Computed values

[optB88-vdW] Hg2AuAg3O8 [P-1] (remark: doubtful: it includes the strain energy of another functional's geometry): energy of mixing from Ag2HgO4 and Au2HgO4 in the I41/a structure = -3.048 meV/atom